DFT results

[r²SCAN+rVV10] Zr_1 on Ag(111): shortest distance to an Ag atom at the transition state of the lowest-barrier hop = 2.73 Å, zTS − z_top(clean) for the lowest-barrier hop = 2.06 Å, QTAIM (Bader) charge at the saddle point of the lowest-barrier hop = 0.97 e, abs(μ_spin) on the adatom (Hirshfeld, easiest-hop saddle) = 1.84 μB